Calculated properties

crystal	symmetry	system	theory	remark	result	lab value
GeSi2	No. 6	-	PBE	-	lattice constant a 6.811 Å; lattice constant b 3.938 Å; lattice constant c 9.637 Å	-
sapphire (Al2O3)	-	(0001) slab, thickness t = 8.8 Å	r2SCAN	doubtful: it includes the strain energy of another functional's geometry	surface energy 1.8 J/m2	Al2O3 (R-3c): mean surface energy = 1 J/m² (from equilibrium with liquid nickel, sessile drop)
ordered WS1.5Se0.5	No. 156	neutral W-on-Se antisite defect, 24-atom supercell	PBE	-	net spin moment of the cell 2 μB; largest spin moment on one atom 1.846 μB	-
SnGeSiN4(010) surface	No. 11	thickness t = 4.7 Å	PBE	-	ionization potential 5.8 eV	-
Al3As2Sb	No. 156	neutral Al self-interstitial, 48-site supercell, all Δμ = 0 relative to the elemental phases	LDA	doubtful: it includes the strain energy of another functional's geometry	formation energy 2.1 eV	-
LaCrO3	Pnma	N substituting for O (site 2 of 2), 8.33% N	PBEsol+U	not the ground state	net spin moment of the cell 11 μB; largest spin moment on one atom 2.805 μB	-
B2 TiRu(110) surface	No. 221	thickness t = 13.1 Å	LDA	-	work function 4.7 eV	-
In2AlGaAs3Sb	Pm	neutral In-on-Sb antisite, 32-atom cell, from the pure elements	MACE-MPA-0 (machine-learned potential)	-	formation energy 1.1 eV	-
Rb2Al2As2O7	No. 44	-	LDA	doubtful: it includes the strain energy of another functional's geometry	formation energy -2.3 eV/atom	-
ScGe2SbSe5	No. 156	ultrathin sheet, 1 ML	LDA	doubtful	ionization potential 5.2 eV	-
ordered Sn0.75Si0.25C	No. 215	-	PBE+D3(BJ)	-	computed band gap 1.6 eV	-
LaY2LuO6	No. 156	Sn at the Lu position, 1 out of 4	r2SCAN	doubtful	net spin moment of the cell 1 μB; largest spin moment on one atom 0.126 μB	-
ordered W0.75Mo0.25N	No. 187	C at the N position (next to 6 W), 1 out of 12	PBE	-	density of states within about 0.4 eV of the Fermi level 0.516 states/eV per atom	-
Hf5VC2N4	Cm	Ta substituting for Hf (site 3 of 5), 1 in 15	PET-OMat-S (machine-learned potential)	-	substitution energy 1.7 eV	-
ordered Ge0.75Si0.25O2	No. 5	Bi at the Ge position (site 2 of 2), 16.7% Bi-doped	PBEsol	-	net spin moment of the cell 1 μB; largest spin moment on one atom 0.237 μB	-
NbW2CN2	No. 5	-	PET-OMAD-S (machine-learned potential)	-	shear modulus (Hill average) 205.0 GPa; Young's modulus (Hill average) 515.1 GPa	-
ZnAl2O4 spinel	Fd-3m	neutral Zn vacancy, 28-atom cell, from the pure elements	PBEsol	-	formation energy 6.5 eV	-
Mg6AuAg	P4/mmm	neutral Mg-on-Au antisite, 32-atom cell	r2SCAN	-	density of states within about 0.4 eV of the Fermi level 0.326 states/eV per atom	-
TiMoN2	No. 164	-	PBEsol	doubtful	density of states within about 0.2 eV of the Fermi level 0.266 states/eV per atom; mean Fermi velocity 3.508 10⁵ m/s	-
B2 RuAl	Pm-3m	(110) surface, 6.3 Å film	PBE	-	work function 4.7 eV	-
BaZrO2	R3m	-	PBEsol	doubtful: it includes the strain energy of another functional's geometry	formation energy -2.3 eV/atom	-
Pt4Ag4Mg3Pb	No. 25	-	LAK	-	computed band gap 0.0 eV	-
Ge3Si12P	No. 1	intermediate pair configuration	GFN1-xTB (tight binding)	-	interaction energy of the pair (negative for attraction) -0.230 eV	-
P2Te3	Pnma	(010) surface, 3.8 Å film	HSE06	-	computed smallest direct gap 2.076 eV	-